Computed values

Task: estimate the one-shot HSE06 on r2SCAN+rVV10 orbitals and geometries result for a free-standing (001) film of 6 cation layers cut from polar orthorhombic (Pca21) ZrO2 (polar axis c, with 1 NH3 taken up on each face per 27 Å² cell, faces named by its polarization as cut) (remark: not checked against measurements; the film left that phase as it relaxed, and what it became depends on the search; sensitive to the arrangement of H; the k-mesh can miss a band edge).
Answer: ionisation energy (polarization's positive face) 6.22 eV, ionisation energy (polarization's negative face) 6.22 eV, electron affinity (polarization's positive face) 1.15 eV, electron affinity (polarization's negative face) 1.15 eV and computed band gap (counting any surface states) 5.08 eV

Task: estimate the one-shot HSE06 on r2SCAN+rVV10 orbitals and geometries result for a free-standing (100) slab of monoclinic (P21/c) HfO2 with 6 cation layers (with 1 × (O replaced by 2 Cl) on each face per 27 Å² cell) (remark: not checked against measurements; the k-mesh can miss a band edge).
Answer: ionisation energy (mean of both faces) 8.87 eV, electron affinity (mean of both faces) 3.50 eV and computed band gap (counting any surface states) 5.37 eV

Q: What does one-shot HSE06 on r2SCAN+rVV10 orbitals and geometries give for a substrate-free Hf0.5Zr0.5O2 film 3 cation layers thick, cut parallel to the (101) plane of the tetragonal P42/nmc crystal (indexed on a 3.6 × 3.6 × 5.2 Å cell, Hf and Zr in alternate planes, with 4 × (O replaced by 2 F) on each face per 45 Å² cell) (remark: not checked against measurements; the film left that phase as it relaxed, and what it became depends on the search; the phase may yet survive in DFT; the k-mesh can miss a band edge)?
A: The ionisation energy (face with the higher vacuum level) is 10.20 eV, the ionisation energy (face with the lower vacuum level) is 9.30 eV, the electron affinity (face with the higher vacuum level) is 4.34 eV, the electron affinity (face with the lower vacuum level) is 3.45 eV and the computed band gap (counting any surface states) is 5.86 eV.